Calculated properties

optB88-vdW//rev-vdW-DF2 run on reaction cyclo[CH2CHCHCHCHCH]* → C6H6* + H* on Si-terminated TiSi(210) (axes b < c < a) (remark: not checked against measurements) finished: reaction energy E_rxn, non-interacting separate adsorbates = -0.59 eV
rev-vdW-DF2 run on surface reaction SiF3* → SiF2* + F* on the Si-terminated MnP-type RhSi(011) surface (axes b < a < c) (remark: not checked against measurements) finished: reaction energy E_rxn, non-interacting separate adsorbates = -0.37 eV
r2SCAN+rVV10 run on HfAl2O5 glass, reaction Al-O + HF → Al-F + H-O of one molecule with one Al-O bond, one bond chosen for a low-lying TS, d(Al–O) = 1.8 Å, ∠Al–O–Al = 120° and 131° from this bond, 4 O on the attacked Al, 3 Al on the leaving O (remark: this method missed its lab check on reaction energies; a learned potential made the glass; other bonds change too; the search is unsure in glasses with a metal; the molecule falls apart with no barrier; includes a lasting rearrangement of the glass) finished: overall reaction energy from the free gas molecule and guest-free glass to the product (negative if downhill) = -1.48 eV
rev-vdW-DF2 run on reaction MoO2Cl2* + Si* → MoO2Cl* + SiCl* on Si-terminated tetragonal MoSi2(112) (remark: this method puts whole depositions too far uphill; the surface itself rearranges) finished: reaction energy E_rxn, non-interacting separate adsorbates = -0.47 eV
HSE06-D3(BJ)//r2SCAN+rVV10 run on Cu2O(100) slab with 5.6 bridge-bonded OH per nm² (native Cu oxide model), reaction [C6H6N]* + MoCl5 → Cl* + [C6H6N]MoCl4 at a full inhibitor layer of aniline (bound by aniline + OH* → C6H6N* + H2O; 4.2 per nm²), supercell area of 1.43 nm² (remark: not checked against measurements; a surface atom is drawn up, over an unknown barrier; other bonds change too) finished: reaction energy between isolated reactants and isolated products = 0.48 eV
r2SCAN on r2SCAN+rVV10 geometries run on amorphous Si42C10O64 cell representing H-free SiOC with 9 at.% C, reaction Si-C + HF → Si-F + H-C of one molecule with one Si-C bond, for a representative 1.89 Å bond between the Si under attack (bound to 3 O, 1 C) and the leaving-group C (bound to 4 Si, at 107°, 114° and 117° to the bond) (remark: the same calculation in r2SCAN+rVV10 missed its lab check on reaction energies; the glass is a bond-switching model) finished: overall reaction energy from the free gas molecule and guest-free glass to the product (negative if downhill) = 0.43 eV
optB88-vdW//rev-vdW-DF2 run on reaction SiCH2CHCH2* → CH2CHCH2* + Si* on Si-terminated IrSi(011) (axes b < a < c) (remark: not checked against measurements) finished: reaction energy E_rxn, non-interacting separate adsorbates = 0.10 eV
RPBE//r2SCAN+rVV10 run on hydroxylated anatase TiO2(001) with 4.7 terminal OH/nm², etch step *Ti + *OH + HF(g) + HF(g) → *Ti-F + HF(g) + H2O(g) (HF turning OH into H2O, with a second HF as the proton's relay), cell area 1.28 nm² (remark: not checked against measurements; other bonds change too) finished: ΔE (separated reactants → separated products) = -0.54 eV, reaction energy with products still adsorbed, relative to the separated reactants = -0.13 eV, combined desorption energy of the two gas-phase products = -0.41 eV
rev-vdW-DF2 run on COH* dissociation into OH* and C* on Rh(111) with 6.0 preadsorbed O atoms per nm², A = 1.01 nm² (remark: not checked against measurements) finished: reaction energy E_rxn, non-interacting separate adsorbates = 1.13 eV
r2SCAN+rVV10//rev-vdW-DF2 run on C2H5* → CH3CH* + H* on Cu(111) (remark: not checked against measurements) finished: reaction energy E_rxn, non-interacting separate adsorbates = 0.53 eV
r2SCAN+rVV10 run on bare W(110), reaction MoOCl4 → MoOCl3* + Cl* at a full inhibitor layer of 3-hexyne (bound by hexyne → C6H9* + ½ H2; 3.4 per nm²), 1.48 nm² cell (remark: not checked against measurements; a product has no bond to the surface, and might desorb) finished: adsorbed-product state energy with respect to the isolated reactants = -1.57 eV
RPBE//rev-vdW-DF2 run on H atom transfer from adsorbed CH3CN to the Si-terminated CoSi2(111) surface, leaving CH2CN* (remark: not checked against measurements) finished: reaction energy E_rxn, non-interacting separate adsorbates = 0.57 eV
optB88-vdW//rev-vdW-DF2 run on surface reaction CH3C* → CH2C* + H* on the Al-terminated γ-TiAl(110) surface (remark: not checked against measurements) finished: reaction energy E_rxn, non-interacting separate adsorbates = 0.00 eV
optB88-vdW//rev-vdW-DF2 run on step in which adsorbed CH2NC and adsorbed O react to give adsorbed CHNC and adsorbed OH on Ni(111) (remark: not checked against measurements) finished: reaction energy E_rxn, non-interacting separate adsorbates = 0.46 eV
optB88-vdW//r2SCAN+rVV10 run on a-Al2O3 with a surface OH coverage of 7.2 per nm², reaction O-H* + Ru(EtCp)2 → O-Ru(EtCp)* + EtCpH (Ru(EtCp)2 = bis(ethylcyclopentadienyl)ruthenium), supercell area of 1.11 nm² (remark: not checked against measurements; one patch of a glass that a learned potential made; the slab has a lower form) finished: adsorbed-product state energy with respect to the isolated reactants = 0.00 eV, reaction energy between isolated reactants and isolated products = 1.25 eV, byproduct desorption energy, E_des = 1.24 eV
rev-vdW-DF2 on r2SCAN+rVV10 geometries run on Al3O3N glass, reaction Al-N + H2O → Al-OH + H-N of one molecule with one Al-N bond, typical-bond average, N = 3 (remark: the same calculation in r2SCAN+rVV10 missed its lab check on reaction energies; a learned potential made the glass; the search is unsure in glasses with a metal; many such bonds gave no path; at some sites the attacked bond doesn't fully break) finished: overall reaction energy from the free gas molecule and guest-free glass to the product (negative if downhill) = 0.57 eV